## amorphous In-Ga oxide (In:Ga = 1:2), In atom (neighbours O at 2.12, 2.13, 2.18, 2.21, 2.29 and 2.39 Å; nearest metal Ga at 3.25 Å; 4.34 Å from the defect) at interstitial H (charge 0; as H on metal; nearest metals Ga at 2.1 Å, Ga at 2.5 Å, In at 2.5 Å, Ga at 2.6 Å and Ga at 3.1 Å)
r²SCAN results
remark: a learned potential made the glass; this form is never the stable one in HSE06
s-orbital spin population in the atom's PAW sphere: 0.001 electrons
p spin population ρp inside the atom's PAW sphere: 0.002 electrons
nd↑ − nd↓ in the atom's PAW sphere: 0.001 electrons

## Ta [Im-3m], step along [1-10] on the (110) surface, unreconstructed, one layer high
GGA-PBEsol results
remark: the same calculation in r2SCAN+rVV10 missed its lab check
edge energy per length divided by that of the step parallel to [001]: 1.36
isolated-step energy per unit length (extrapolated from terrace widths of 4.9 to 14.8 Å): 196.9 meV/Å

## the aqueous equilibrium [Rh(H2O)6]³⁺ + Cl⁻ ⇌ [RhCl(H2O)5]²⁺ + H2O
r²SCAN-D4/SMD//B3LYP-D4 with 12 explicit outer waters results
remark: the same calculation in ωB97M-V/SMD missed its lab check; the method's mean absolute error on like measurements is 1.9 log units
binding constant expressed as log10 K at 25 °C: 3.2

## amorphous indium-gallium oxide (1:1 In:Ga), Ga atom (with a share of the trapped electrons; neighbours O at 1.90, 1.90, 2.00 and 2.16 Å; nearest metal In at 2.65 Å; 3.3 Å from the defect) at interstitial H (charge -1; as a hydroxyl; nearest metals Ga at 2.5 Å, Ga at 2.5 Å, Ga at 2.5 Å, In at 2.5 Å and Ga at 3.1 Å)
r²SCAN results
remark: not checked against measurements; a learned potential made the glass; metals trap two of the electrons, and in HSE06 such forms are almost never as stable as charge +1; includes a lasting rearrangement of the glass; without the cell's charged background, about 0.2 eV higher per unit of positive charge; with the core hole its sign may differ
initial-state Ga 1s core-level binding energy shift relative to the Ga average in the defect-free film: 0.12 eV
initial-state Ga 1s core-level shift (CLS) from the same atom's binding energy in the pristine structure: 0.18 eV